DFT results

Calculations on a Cl dopant on an O site in SnI4O12 in P-1 (crystallographic site 2i, (x, y, z) = (0.27, 0.14, 0.55)) with r2SCAN+rVV10 with HSE06 band edges yield a transition level ε(+/−) measured from the VBM of 2.57 eV and a transition level ε(+/−) measured down from the CBM of 1.64 eV.
With hybrid DFT (HSE06), we obtain for Si vacancy in akimotoite (MgSiO3) in R-3 a transition level ε(3−/4−) measured from the VBM of 4.07 eV and a transition level ε(3−/4−) measured down from the CBM of 4.07 eV.
Calculations on a Dy dopant on an Ag site in Ag2GaAlO4 (silver gallium aluminum oxide) in P-3m1 with r2SCAN with HSE06 band edges (remark: further charges may be stable; 4f levels left out) yield a transition level ε(2+/+) measured from the VBM of 1.99 eV, a transition level ε(2+/+) measured down from the CBM of 0.44 eV, a transition level ε(+/0) measured from the VBM of 2.35 eV and a donor ionization energy (+/0) of 0.07 eV.
With hybrid DFT (HSE06), we obtain for an O-site vacancy in HfNb3O6 (hafnium niobium oxide) in R-3 (18f lattice site located at 0.02, 0.2, 0.67) a transition level ε(+/0) measured from the VBM of 0.46 eV, a donor ionization energy (+/0) of 1.54 eV, an acceptor ionization energy (0/−) of 1.63 eV, a transition level ε(0/−) measured down from the CBM of 0.37 eV, a transition level ε(−/2−) measured from the VBM of 1.97 eV and a transition level ε(−/2−) measured down from the CBM of 0.03 eV.
In the lab, Al2O3 (sapphire, R-3c) shows a defect level above the valence band of 0.7 eV (single crystal, for Mg, 220 to 300 K, acceptor, thermal energy to free trapped hole, compensated crystals after UV excitation, thermal recombination kinetics). Calculations on a Mg dopant on an Al site in corundum (Al2O3) with PBE0 yield a transition level ε(+/0) measured from the VBM of 0.66 eV and an acceptor ionization energy (0/−) of 1.06 eV.
With r2SCAN with HSE06 band edges, we obtain for interstitial O in TeO2 in Fdd2 (remark: further charges may be stable) a transition level ε(0/2−) measured from the VBM of 2.23 eV and a transition level ε(0/2−) measured down from the CBM of 2.17 eV.
With hybrid DFT (HSE06), we obtain for F on O's site in SrZnO2 in Pnma (site 4c at 0.26 0.25 0.46) (remark: further charges may be stable) a transition level ε(+/−) measured from the VBM of 3.77 eV and a transition level ε(+/−) measured down from the CBM of 0.08 eV.
With r2SCAN+rVV10 with HSE06 band edges, we obtain for a Te interstitial in ZnBeTe2 (zinc beryllium telluride) in Pmn21 (remark: further charges may be stable) a transition level ε(+/0) measured from the VBM of 0.30 eV, a donor ionization energy (+/0) of 2.32 eV, a transition level ε(0/2−) measured from the VBM of 2.28 eV and a transition level ε(0/2−) measured down from the CBM of 0.34 eV.
With r2SCAN+rVV10 with HSE06 band edges, we obtain for N on Te's site in AgAlTe2 in I-42d an acceptor ionization energy (0/−) of 0.07 eV and a transition level ε(0/−) measured down from the CBM of 2.05 eV.
Calculations on a Br dopant on a S site in cubic Na2S with r2SCAN with HSE06 band edges yield a transition level ε(+/0) measured from the VBM of 3.42 eV and a donor ionization energy (+/0) of 0.11 eV.
With DFT (r2SCAN), we obtain for a defect pair of a Ge dopant on a La site and a Hf dopant on a La site in A-type La2O3 (remark: the host may rearrange around Ge_La–Hf_La(0)) a transition level ε(2+/0) measured from the VBM of 2.54 eV.
With hybrid DFT (HSE06), we obtain for a Mg dopant on a Cu site in chalcopyrite AlCuTe2 a transition level ε(+/−) measured from the VBM of 1.87 eV and a transition level ε(+/−) measured down from the CBM of 0.39 eV.